Simulation summary

ωB97M-V//ωB97X-D3(BJ) gives gaseous IrMeF3⁺ (cation of: trifluoro(methyl)iridium) a ground-state spin multiplicity (2S + 1) of 1.
ωB97M-V//ωB97X-D3(BJ) gives gaseous In(OH2)⁻ (in loosely held pieces, anion of: aquaindium) a ground-state spin multiplicity (2S + 1) of 3.
ωB97M-V//ωB97X-D3(BJ) predicts that gaseous RuF2(CO)⁻ (anion of: carbonyldifluororuthenium) has a ground-state spin multiplicity (2S + 1) of 2.
ωB97M-V//ωB97X-D3(BJ) predicts that gaseous Sn(CF3) (name: (trifluoromethyl)tin) has a ground-state spin multiplicity (2S + 1) of 2.
ωB97M-V//ωB97X-D3(BJ) predicts that gaseous Zr(MeCp)⁻ (anion of: (methylcyclopentadienyl)zirconium) (remark: spin-contaminated) has a ground-state spin multiplicity (2S + 1) of 3.
ωB97M-V//ωB97X-D3(BJ) gives gaseous GaMe(NMe2)⁺ (cation of: (dimethylamido)(methyl)gallium) a ground-state spin multiplicity (2S + 1) of 1.
ωB97M-V//ωB97X-D3(BJ) gives gaseous Zr(O)H⁻ (anion of: hydridooxozirconium) a ground-state spin multiplicity (2S + 1) of 1.
ωB97M-V//ωB97X-D3(BJ) predicts that gaseous IrCp(PMe3) (name: (cyclopentadienyl)(trimethylphosphine)iridium) has a ground-state spin multiplicity (2S + 1) of 3.
ωB97M-V//ωB97X-D3(BJ) gives gaseous Ir(C5Me5)(CO) (name: carbonyl(pentamethylcyclopentadienyl)iridium) (remark: a ground state's spin is unsure) a ground-state spin multiplicity (2S + 1) of 3.
ωB97M-V//ωB97X-D3(BJ) gives gaseous Ca(O2CH)⁻ (anion of: (formato)calcium) a ground-state spin multiplicity (2S + 1) of 1.
ωB97M-V//ωB97X-D3(BJ) predicts that gaseous Ni(HCOO)Cl has a spin multiplicity of the ground state of 3.
ωB97M-V//ωB97X-D3(BJ) predicts that gaseous IrF(CO)⁻ (anion of: carbonylfluoroiridium) has a ground-state spin multiplicity (2S + 1) of 2.
ωB97M-V//ωB97X-D3(BJ) gives gaseous GaMeI⁺ (cation of: iodo(methyl)gallium) a ground-state spin multiplicity (2S + 1) of 1.
ωB97M-V//ωB97X-D3(BJ) gives gaseous Mo(OOSi(OSiH3)3)Cl4 a spin multiplicity of the ground state of 2.
ωB97M-V//ωB97X-D3(BJ) gives gaseous Ag(CNMe)⁻ (in loosely held pieces, anion of: (methyl isocyanide)silver) a ground-state spin multiplicity (2S + 1) of 1.
ωB97M-V//ωB97X-D3(BJ) predicts that gaseous RhHCl2⁺ (rearranged, cation of: dichlorohydridorhodium) has a ground-state spin multiplicity (2S + 1) of 4.
ωB97M-V//ωB97X-D3(BJ) predicts that gaseous NH (name: imidogen) has a ground-state spin multiplicity (2S + 1) of 3.
ωB97M-V//ωB97X-D3(BJ) gives gaseous Ti(SH) (name: (sulfanyl)titanium) a ground-state spin multiplicity (2S + 1) of 4.
ωB97M-V//ωB97X-D3(BJ) gives gaseous VMe2⁻ (anion of: dimethylvanadium) a ground-state spin multiplicity (2S + 1) of 5.
ωB97M-V//ωB97X-D3(BJ) gives gaseous TiCp(OH)2⁻ (anion of: (cyclopentadienyl)dihydroxotitanium) (remark: a ground state's spin is unsure) a ground-state spin multiplicity (2S + 1) of 3.
ωB97M-V//ωB97X-D3(BJ) predicts that gaseous PtOCl⁺ (cation of: chlorooxoplatinum) has a ground-state spin multiplicity (2S + 1) of 3.
ωB97M-V//ωB97X-D3(BJ) gives gaseous WBr4 (name: tungsten tetrabromide) a ground-state spin multiplicity (2S + 1) of 3.
ωB97M-V//ωB97X-D3(BJ) gives gaseous CoCl2 a spin multiplicity of the ground state of 4.
ωB97M-V//ωB97X-D3(BJ) predicts that gaseous MoCl3(OMe)⁻ (anion of: trichloro(methoxo)molybdenum) has a ground-state spin multiplicity (2S + 1) of 4.